[r2SCAN meta-GGA] ordered SnS1.25Se0.75 (R3m), neutral S-on-Sn antisite defect (SSn) (next to 3 S and 3 Se), 24-site supercell: average outward displacement of the defect's nearest neighbors = -0.102 Å, largest displacement of a host atom = 0.125 Å